First-principles data

With r²SCAN, we obtain for IrNa4O4 (I4/m) a G-modulus of 29 GPa and a Young's modulus E of 73 GPa.